Simulation summary

Within HSE, C on Si's site near the interface of nitrided SiO2 on 4H-SiC(11-20) (0.9 Å into the 4H-SiC from interface 2, at a site bonded to 1 C + 2 N + 1 O) (remark: one site in one model; this method missed its lab check) is found to have a disproportionation energy U_eff for 2 D^q → D^(q+1) + D^(q−1), q = 0 of 3.63 eV and a disproportionation energy U_eff for 2 D^q → D^(q+1) + D^(q−1), q = -1 of 0.20 eV. amorphous InGaZnO4 (quenching rate = 270 K/ps) containing one interstitial O2 molecule (site next to a void, relaxing at q = 0 to triplet O2 with no O–metal bonds) was studied in HSE (remark: a learned potential made the glass; not checked against measurements, and a related check on crystals missed; one site in one model), where its U_eff equals 0.01 eV. Within HISS, interstitial H near the interface of SiO2 on Si(110) (0.2 Å into the Si from interface 1, bonded to 1 Si at charge +1, bonded to 1 Si at charge -1) (remark: one site in one model; its depth differs with its charge; the same calculation in HSE06 missed its lab check) is found to have a disproportionation energy U_eff for 2 D^q → D^(q+1) + D^(q−1), q = 0 of -0.68 eV. Within HISS, an O vacancy near the interface of Si4O5N2 on Si(001) (0.6 Å into the amorphous Si4O5N2 from interface 1, at a site bonded to 2 Si) (remark: one site in one model; the same calculation in HSE06 missed its lab check) is found to have a disproportionation energy U_eff for 2 D^q → D^(q+1) + D^(q−1), q = +1 of -0.41 eV, a disproportionation energy U_eff for 2 D^q → D^(q+1) + D^(q−1), q = 0 of 2.12 eV and a disproportionation energy U_eff for 2 D^q → D^(q+1) + D^(q−1), q = -1 of 0.57 eV. Within HISS, V_O defect in the interface region of a-HfO2 on a-Al2O3 (2-coordinated site (all Hf) in amorphous HfO2, 3.0 Å away from interface 2) (remark: one site in one model; a lower structure may be missing; the same calculation in HSE06 missed its lab check) is found to have a disproportionation energy U_eff for 2 D^q → D^(q+1) + D^(q−1), q = +1 of 0.48 eV. Within HSE, interstitial O in amorphous In-Zn oxide (In:Zn = 1:2) (at a site where it rests at charge 0 as a peroxide ion, with O bonded to Zn at 2.00 Å, Zn at 2.07 Å, In at 2.24 Å, and O bonded to In at 2.19 Å, In at 2.51 Å) (remark: a learned potential made the glass; not checked against measurements, and a related check on crystals missed; a single hole may be bound too weakly; one site in one model; a lower form of another sort isn't counted) is found to have a U_eff of -1.48 eV. substitutional N at the O site in a-InGaZnO with In:Ga:Zn = 10:1:1 (O site, original bond lengths 1.97 Å (Zn), 2.13 Å (In), 2.15 Å (Ga), 2.21 Å (In)) was studied in DD-PBE0 (remark: a learned potential made the glass; not checked against measurements, and a related check on crystals missed; a single hole may be bound too weakly; one site in one model), where its U_eff equals 0.31 eV. a V_O centre in the near-interface region of the Al2O3/4H-SiC(0001) system (4.3 Å into amorphous Al2O3 from interface 2 (C face, (000-1), of 4H-SiC), site bonded to 3 Al) was studied in HSE (remark: one site in one model; not converged with the cell's size; a lower structure may be missing; this method missed its lab check), where its disproportionation energy U_eff for 2 D^q → D^(q+1) + D^(q−1), q = +1 equals -0.12 eV. Within HSE, substitutional N at the O site in a-InGaZnO with In:Ga:Zn = 2:1:2 (original O-site coordination: 1 Zn + 2 In at 1.98, 2.08 and 2.09 Å, respectively) (remark: a learned potential made the glass; not checked against measurements, and a related check on crystals missed; a single hole may be bound too weakly; one site in one model) is found to have a U_eff of 0.37 eV. Within DD-PBE0, a hole-induced peroxide defect in amorphous In2O3 (self-trapped holes, net charge +2) (on atoms within a few angstroms of one oxygen site at the valence band top, originally bonded to indium atoms at 2.09, 2.15 and 2.25 Å) (remark: a learned potential made the glass; not checked against measurements, and a related check on crystals missed; a single hole may be bound too weakly; one site in one model; includes a lasting rearrangement of the glass) is found to have a U_eff of -0.66 eV. Within HISS, V_O near the a-SiO2/a-InGaZnO4 interface, model 2 (z = 0.5 Å into a-SiO2 (z = 0 at interface 2), bonding neighbors: 1 Si, 2 Zn) (remark: one site in one model; includes a wider rearrangement of the stack; not converged with the cell's size; the same calculation in HSE06 missed its lab check) is found to have a disproportionation energy U_eff for 2 D^q → D^(q+1) + D^(q−1), q = +1 of -0.68 eV. Within HSE, interstitial O near the interface of SiO2 on Si3N4 (1.9 Å into the amorphous SiO2 from interface 1, bonded to 2 Si at charge +2, bonded to 2 Si at charge -2) (remark: one site in one model; includes a wider rearrangement of the stack; the defect moves or rebonds away from this site; not converged with the cell's size; this method missed its lab check) is found to have a disproportionation energy U_eff for 2 D^q → D^(q+1) + D^(q−1), q = +1 of 0.57 eV and a disproportionation energy U_eff for 2 D^q → D^(q+1) + D^(q−1), q = 0 of 2.68 eV.